When a neutral Ag-on-Si antisite in Ag2SrSi2 (space group I4/mmm) (25-atom cell, chemical potentials of the pure elements) is calculated with DFT (PBE) (remark: doubtful: it includes the strain energy of another functional's geometry), the formation enthalpy is 0.9 eV.